Calculated properties

HSE06 hybrid DFT run on Cs4Bi2O5 in Cm finished: V/N = 29 Å³ per atom